RuCoPbO6 (space group P312) (at 6 GPa) was studied in v2-sregTM, where its net spin moment equals 0.30 Bohr magnetons per atom.